Computed values

Q: What does r2SCAN meta-GGA give for iron monoaluminide (FeAl) (space group P4/mmm, tetragonal)?
A: The shear modulus is 58 GPa and the Young's modulus is 148 GPa.
Measurements on FeAl (B2, Pm-3m) find a Young's modulus of 261 GPa.

Q: What does r2SCAN meta-GGA give for the (10-11) surface of Ho2Th (space group R-3m)?
A: The work function is 3.36 eV.

Q: What does r²SCAN+rVV10 give for the (1 0 0) surface of Hg3Se2F2 (space group I2_13, cubic)?
A: The surface energy is 0.54 J/m².

Q: What does r2SCAN meta-GGA give for Ta2GaN (space group P63/mmc)?
A: The magnetic moment is 0.00 μB per atom.

Task: estimate the r²SCAN+rVV10 result for β-silylpotassium (space group Pnma, orthorhombic).
Answer: shear modulus 11 GPa and Young's modulus 26 GPa

Task: estimate the r2SCAN meta-GGA result for Ni4Ta2O9 (space group P-3c1, trigonal).
Answer: magnetic moment 0.00 μB per atom

Task: estimate the r2SCAN meta-GGA result for YPtSb (space group F-43m).
Answer: bulk modulus 108 GPa

Task: estimate the r²SCAN+U result for Ba6Ni5O15 (space group R32, rhombohedral).
Answer: bulk modulus 109 GPa

Q: What does HSE06 hybrid DFT give for La4MgMo2O12 (space group R-3, rhombohedral)?
A: The volume is 12.5 Å³ per atom.

Q: What does r²SCAN+rVV10 give for SrGa2Te4 (space group Cccm, orthorhombic)?
A: The density is 5.33 g/cm³, the energy above competing phases is -20 meV/atom and the cohesive energy is 3.45 eV/atom.

Q: What does r2SCAN meta-GGA give for the (0 0 1) surface of GdCoAl4 (space group Pmma, orthorhombic)?
A: The work function is 3.56 eV.

Task: estimate the r²SCAN+rVV10 result for Cs5AsS4F2 (space group Amm2, orthorhombic).
Answer: magnetic moment 0.00 μB per atom